First-principles data

r2SCAN predicts that the (011̄3) N4 O2 Zr9 surface [P3̄c1] has a surface energy of 2.07 J m⁻².

r2SCAN predicts that the (010) Ga3 Mn5 surface [Cmmm] has a surface energy of 1.38 J m⁻².

r2SCAN predicts that the (114) surface of Li11Nb12O36 [P1] (remark: perhaps lowered by a distortion) has a surface energy of 0.83 J m⁻².

r2SCAN+rVV10 gives the (210) Ba1 K1 O4 V1 surface [Pnma] a surface energy of 0.64 J m⁻².

r2SCAN+rVV10 predicts that the (221) Cs3 F1 Te1 surface [Pm3̄m] has a surface energy of 0.35 J m⁻².

r2SCAN+rVV10 gives a (211) slab of lithium gallium selenide (LiGaSe₂) [I4̄2d] a surface energy of 0.66 J m⁻².

r2SCAN gives the (101) Ca2 Ga1 Pt2 surface [C2/c] a surface energy of 0.99 J m⁻².

r2SCAN+rVV10 predicts that the (101̄2) alpha-titanium surface [P6₃/mmc] has a surface energy of 2.38 J m⁻². In experiments on Ti (P63/mmc), the mean surface energy is 1.7 J/m².

r2SCAN+rVV10 predicts that the (112̄2) Ba1 Sn2 surface [P3̄m1] has a surface energy of 0.63 J m⁻².

r2SCAN gives the (101̄0) Al1 Au2 In1 O4 surface [P3̄m1] a surface energy of 0.59 J m⁻².

r2SCAN predicts that the (100) L12 MnNi₃ surface has a surface energy of 2.48 J m⁻².

r2SCAN predicts that the (103) Fe2 Si2 Th1 surface [I4/mmm] has a surface energy of 1.50 J m⁻².